Crystal, System, Method, Remark, Result
a-Si₃N₄ with 4.3 NH₂/nm² and 4.3 NH/nm², "reaction N-H* + MoCl5 → N-MoCl4* + HCl at a full inhibitor layer of 1,2-ethanedithiol (bound by ethanedithiol + NH2* → C2H5S2* + NH3; 3.4 per nm²), 1.16 nm² cell, gas at 10 Pa", transition-state theory on optB88-vdW//r²SCAN+rVV10, not checked against measurements; its edge-sharing tetrahedra may be unusually reactive; one patch of a glass that a learned potential made; the reference layer relaxed to a lower form; the slab has a lower form; with estimated vibrations, "log10 of the net rate per site in s⁻¹, ignoring competing reactions (250 °C) -12.6; log10 of the net rate per site in s⁻¹, ignoring competing reactions (400 °C) -10.2; log10 of the net rate per site in s⁻¹, ignoring competing reactions (550 °C) -8.7"
clean tungsten (110) surface, "reaction [C2H3O2]* + HfCpCl3 → Cl* + [C2H3O2]Hf(C5H5)Cl2* (HfCpCl3 = trichloro(cyclopentadienyl)hafnium) at a full inhibitor layer of acetic acid (bound by AcOH → C2H3O2* + ½ H2; 7.4 per nm²), less one molecule per cell,, 1.48 nm² cell, gas at 10 Pa", transition-state theory on optB88-vdW//r²SCAN+rVV10, "not checked against measurements; a product has no bond to the surface, and might desorb; an unconfirmed saddle; the product can fall back, so it assumes a further step that takes 1 s; with estimated vibrations", "log10 of the net rate per site in s⁻¹, ignoring competing reactions (150 °C) -24.4; log10 of the net rate per site in s⁻¹, ignoring competing reactions (250 °C) -20.1; log10 of the net rate per site in s⁻¹, ignoring competing reactions (350 °C) -17.1"
methylated amorphous SiO₂ with 2.8 Si-CH₃/nm² and 1.4 OH/nm² (model of SiOCH), "reaction O-H* + Si2Cl6 → O-Si(SiCl3)Cl2* + HCl at a full inhibitor layer of (dimethylamino)trimethylsilane (bound by SiMe3(NMe2) + H* → SiC3H9* + C2H7N; 0.7 per nm²), 1.45 nm² cell, gas at 10 Pa", transition-state theory on r²SCAN+rVV10, not checked against measurements; one patch of a glass that a learned potential made; the slab may have a lower form; with estimated vibrations, "log10 of the net rate per site in s⁻¹, ignoring competing reactions (250 °C) -10.4; log10 of the net rate per site in s⁻¹, ignoring competing reactions (400 °C) -8.4; log10 of the net rate per site in s⁻¹, ignoring competing reactions (550 °C) -7.2"
clean ruthenium (0001) surface, "reaction Ru(chd)(CO)3 → C9H7O3Ru* + H* (by C-H scission; Ru(chd)(CO)3 = tricarbonyl(1,3-cyclohexadiene)ruthenium) at a full inhibitor layer of 3-hexyne (bound by hexyne → C6H9* + ½ H2; 3.2 per nm²), less one molecule per cell,, 1.57 nm² cell, gas at 10 Pa", transition-state theory on rev-vdW-DF2//r²SCAN+rVV10, "not checked against measurements; a product has no bond to the surface, and might desorb; assumes that the H is carried off; with estimated vibrations", "log10 of the net rate per site in s⁻¹, ignoring competing reactions (150 °C) -13.9; log10 of the net rate per site in s⁻¹, ignoring competing reactions (250 °C) -12.0; log10 of the net rate per site in s⁻¹, ignoring competing reactions (350 °C) -10.7"
pristine TiN(100), "reaction Ru(EtCp)2 → C14H17Ru* + H* (by C-H scission, on the surface's metal atoms; Ru(EtCp)2 = bis(ethylcyclopentadienyl)ruthenium) at a full inhibitor layer of benzotriazole (bound by benzotriazole → C6H4N3* + ½ H2; 5.0 per nm²), less one molecule per cell,, 1.78 nm² cell, gas at 10 Pa", transition-state theory on rev-vdW-DF2//r²SCAN+rVV10, "not checked against measurements; from a constrained structure, not a true saddle; the final products' energy is unknown; with estimated vibrations", "log10 of the net rate per site in s⁻¹, ignoring competing reactions (150 °C) -38.9; log10 of the net rate per site in s⁻¹, ignoring competing reactions (250 °C) -31.7; log10 of the net rate per site in s⁻¹, ignoring competing reactions (350 °C) -26.7"
amorphous Al₂O₃ with 7.2 OH per nm² plus the O-MoOCl₃* groups left by O-H* + MoOCl₄ → O-MoOCl₃* + HCl, "reaction MoOCl3* + H2 → MoHOCl2* + HCl, 1.11 nm² cell, gas at 10 Pa", transition-state theory on ωB97M-V//r²SCAN+rVV10, not checked against measurements; one patch of a glass that a learned potential made; the slab has a lower form, "log10 of the net rate per site in s⁻¹, ignoring competing reactions (150 °C) -9.9; log10 of the net rate per site in s⁻¹, ignoring competing reactions (250 °C) -7.6; log10 of the net rate per site in s⁻¹, ignoring competing reactions (350 °C) -5.9; log10 of the net rate per site in s⁻¹, ignoring competing reactions (450 °C) -4.8"
a-HfO₂ with an OH site density of 6.7 sites/nm², "reaction O-H* + HfCp2Me2 → O-Hf(C5H5)2Me* + CH4 (HfCp2Me2 = bis(cyclopentadienyl)dimethylhafnium) at a full inhibitor layer of acetylacetone (enol) (bound by Hacac + OH* → C5H7O2* + H2O; 3.3 per nm²), less one molecule per cell,, 1.19 nm² cell, gas at 10 Pa", transition-state theory on ωB97M-V//r²SCAN+rVV10, not checked against measurements; a higher saddle may lie on the way; a spectator ligand has slipped on or left its metal; an unconfirmed saddle; one patch of a glass that a learned potential made; the separated products may be too high; with estimated vibrations, "log10 of the net rate per site in s⁻¹, ignoring competing reactions (150 °C) -25.1; log10 of the net rate per site in s⁻¹, ignoring competing reactions (250 °C) -20.8; log10 of the net rate per site in s⁻¹, ignoring competing reactions (350 °C) -17.9"
clean copper (111) surface, "reaction HfCp(NMe2)3 → C11H22HfN3* + H* (by C-H scission; HfCp(NMe2)3 = (cyclopentadienyl)tris(dimethylamido)hafnium) at a full inhibitor layer of diethyl sulfide (bound by Et2S → C4H9S* + ½ H2; 2.7 per nm²), less one molecule per cell,, 1.48 nm² cell, gas at 10 Pa", transition-state theory on r²SCAN+rVV10, not checked against measurements; an unconfirmed saddle; assumes that the H is carried off; with estimated vibrations, "log10 of the net rate per site in s⁻¹, ignoring competing reactions (150 °C) 0.0; log10 of the net rate per site in s⁻¹, ignoring competing reactions (250 °C) -0.5; log10 of the net rate per site in s⁻¹, ignoring competing reactions (350 °C) -0.8"
clean molybdenum (110) surface, "reaction MoCl5 → MoCl4* + Cl* at a full inhibitor layer of pentanenitrile (bound by BuCN → C5H8N* + ½ H2; 2.6 per nm²), 1.54 nm² cell, gas at 10 Pa", transition-state theory on r²SCAN+rVV10, "not checked against measurements; other bonds change too; the product can fall back, so it assumes a further step that takes 1 s; with estimated vibrations", "log10 of the net rate per site in s⁻¹, ignoring competing reactions (250 °C) 4.1; log10 of the net rate per site in s⁻¹, ignoring competing reactions (400 °C) 3.3; log10 of the net rate per site in s⁻¹, ignoring competing reactions (550 °C) 0.2"